Calculated properties

one Sc atom on free-standing pristine hexagonal bilayer SiO2 by HSE06+rVV10 on r2SCAN+rVV10 geometries (remark: not checked against measurements; assumes that the spin changes freely) → ΔE‡ for passage through the sheet, relative to the landing site 1.19 eV
one Nb atom on free-standing pristine monolayer 1H-MoSe2 by rev-vdW-DF2 on r2SCAN+rVV10 geometries (remark: not checked against measurements; a trap on the path costs more to leave; assumes that the spin changes freely) → ΔE‡ for passage through the sheet, relative to the landing site 0.36 eV
one K atom on suspended graphene containing a single C vacancy by rev-vdW-DF2 on r2SCAN+rVV10 geometries (remark: not checked against measurements) → ΔE‡ for passage through the sheet, relative to the landing site 8.59 eV
single palladium adatom on suspended monolayer NbS2 (1H polytype) without defects by RPBE on rev-vdW-DF2 geometries (remark: not checked against measurements) → ΔE‡ for passage through the sheet, relative to the landing site 3.09 eV
single Li atom on freestanding monolayer 1H-WSe2 with a V_W defect by RPBE on r2SCAN+rVV10 geometries (remark: not checked against measurements; a trap on the path costs more to leave; from below, a trap on the path costs more to leave; leaving the opening costs more) → penetration barrier from above, relative to the landing site 0.03 eV, through-sheet diffusion barrier from below, starting at the landing site 0.03 eV
one Li atom on free-standing monolayer h-BN with a four-atom hole (one N and its three neighbours) whose 6 rim atoms each carry one H by r2SCAN+rVV10 (remark: not checked against measurements) → ΔE‡ for passage through the sheet, relative to the landing site 0.54 eV
single Sc atom on freestanding pristine monolayer 1T-PtS2 by r2SCAN+rVV10 (remark: not checked against measurements; a trap on the path costs more to leave) → ΔE‡ for passage through the sheet, relative to the landing site 0.69 eV
one Sn atom on free-standing monolayer 1T-TiS2 with two S vacancies, one in each face and as close as they can be by HSE06+rVV10 on r2SCAN+rVV10 geometries (remark: not checked against measurements; the empty opening is metastable) → ΔE‡ for passage through the sheet, relative to the landing site 1.56 eV, through-sheet diffusion barrier from the deepest site 1.64 eV
single Nb adatom on freestanding graphene with a trivacancy (V3) by RPBE on r2SCAN+rVV10 geometries (remark: not checked against measurements; leaving the opening costs more) → ΔE‡ for passage through the sheet, relative to the landing site 0.02 eV
one Mo atom on free-standing monolayer 1H-MoSe2 with a vacancy of one Mo and all its six Se neighbours by rev-vdW-DF2 on r2SCAN+rVV10 geometries (remark: not checked against measurements; the empty opening is metastable; leaving the opening costs more) → ΔE‡ for passage through the sheet, relative to the landing site 0.68 eV, through-sheet diffusion barrier from the deepest site 0.67 eV
one Zn atom on suspended single-layer 1T-ZrS2 with a closest-spaced pair of V_S, one per face by HSE06+rVV10 on r2SCAN+rVV10 geometries (remark: not checked against measurements; the empty opening is metastable) → ΔE‡ for passage through the sheet, relative to the landing site 0.86 eV
one nickel atom on free-standing monolayer 1H-MoSe2 with a vacancy of one molybdenum and all its six selenium neighbours by r2SCAN+rVV10 (remark: not checked against measurements; the empty opening is metastable; the atom falls into the opening, which then holds it; leaving the opening costs more) → ΔE‡ for passage through the sheet, relative to the landing site 0.00 eV